Computed values

Within r2SCAN, KRbNa₂ZrS₃Se (Cm) (remark: doubtful: the cell and its end members may not have kept one structure) is found to have a mixing enthalpy with respect to P1 Rb₂Na₂ZrS₃Se and P1 K₂Na₂ZrS₃Se of -1.298 meV per atom.